Q: What does EAM (force field) give for Ag6Au7 in No. 166?
A: The elastic constant C44 is 12.73 GPa, the Poisson's ratio (Hill average) is 0.413, the longitudinal speed of sound in a polycrystal is 3.261 km/s, the transverse speed of sound in a polycrystal is 1.258 km/s and the elastic Debye temperature is 162.6 K.